Computed values

DFT-r2SCAN predicts that an Ag3PdSc4(0 0 1) slab (No. 123) (Ag-terminated, with Sc, Ag, Sc and Ag beneath) has a vacuum work function of 4.1 eV. DFT-r2SCAN gives a Zn2Pd2Sc(1 0 0) slab (No. 12) (Sc-terminated, with Pd beneath) a vacuum work function of 2.8 eV. DFT-r2SCAN gives an IrSb2(1 0 0) slab (No. 14) (Sb-terminated, with Ir beneath) a vacuum work function of 4.7 eV. DFT-r2SCAN gives an Y6AsO12(21-31) slab (No. 148) (O-terminated, with O and 2 O beneath) a vacuum work function of 5.9 eV. DFT-r2SCAN predicts that a D022-Ga3Ti(0 0 1) slab (TiGa-terminated, with 2 Ga beneath) has a vacuum work function of 4.3 eV. DFT-r2SCAN predicts that a Cr2Y2C3(1 0 0) slab (No. 12) (terminated by half a plane of C, with Y beneath) has a vacuum work function of 3.9 eV. r²SCAN+rVV10 gives a Bi2ZnSr(1 0 1) slab (No. 139) (Bi-terminated, with Bi and Zn beneath) a vacuum work function of 4.1 eV. DFT-r2SCAN gives a η-carbide-type Ir2Ti4O(1 1 1) slab (Ti3O-terminated, with Ir beneath) a vacuum work function of 2.9 eV. DFT-r2SCAN predicts that the (010) surface of Sc3Se4 (Cmmm) (ending in Sc2Se2 over ScSe2) has a vacuum work function of 3.2 eV. DFT-r2SCAN predicts that a Pt4BaGe12(1 1 0) slab (No. 204) (Ge-terminated, with 2 Ge beneath) has a vacuum work function of 4.0 eV. DFT-r2SCAN predicts that a Rh3Ca4H12(2 1 1) slab (No. 229) (terminated by 3 H (out of 4 H), with Ca2Rh2 beneath) has a vacuum work function of 3.4 eV. DFT-r2SCAN gives a CoMg2Y(0 0 1) slab (No. 2) (Mg-terminated, with Mg and Y beneath) a vacuum work function of 3.8 eV. DFT-r2SCAN predicts that an InNi4Sr2Sb3(1 1 2) slab (No. 115) (NiSb-terminated, with Sr2Ni2InSb beneath) has a vacuum work function of 3.7 eV. DFT-r2SCAN gives an Y5Ge6(0 0 1) slab (No. 65) (Y3Ge2-terminated, with Y2Ge4 beneath) a vacuum work function of 3.7 eV. r²SCAN+rVV10 predicts that the (110) surface of Ba2TeSe5 (Cm) (ending in Se over BaSe2) has a vacuum work function of 4.8 eV. DFT-r2SCAN gives a Ba5Si3(1 0 0) slab (No. 130) (Ba-terminated, with Ba and Si beneath) a vacuum work function of 2.1 eV. DFT-r2SCAN predicts that a Sc8As4Se3(0 0 1) slab (No. 12) (Sc4AsSe3-terminated, with Sc4As3 beneath) has a vacuum work function of 3.2 eV. DFT-r2SCAN gives a Ga2Ti6C(1 0 0) slab (No. 225) (Ti4C-terminated, with Ti2Ga2 beneath) a vacuum work function of 4.2 eV. DFT-r2SCAN predicts that the (111) surface of Nb6RhPd (Pm-3) (ending in 3 Nb over Rh) has a vacuum work function of 3.8 eV. DFT-r2SCAN predicts that a CoB(2 1 0) slab (No. 62) (B-terminated, with Co beneath) has a vacuum work function of 5.3 eV. DFT-r2SCAN predicts that an ordered Sr0.5Ca0.5Ge(0 0 1) slab (No. 26) (Sr-terminated, with Ge beneath) has a vacuum work function of 2.2 eV. DFT-r2SCAN predicts that a NiNdGe3(0 0 1) slab (No. 65) (NdGe-terminated, with NiGe2 beneath) has a vacuum work function of 3.4 eV. DFT-r2SCAN gives a Ba7Ge6(0 0 1) slab (No. 62) (terminated by 2 Ba (out of 6 Ba), with 4 Ba (out of 6 Ba), Ge, Ge and BaGe4 beneath) a vacuum work function of 2.5 eV. DFT-r2SCAN predicts that an AuCu3-type In3Y(1 0 0) slab (No. 221) (YIn-terminated, with 2 In beneath) has a vacuum work function of 3.4 eV.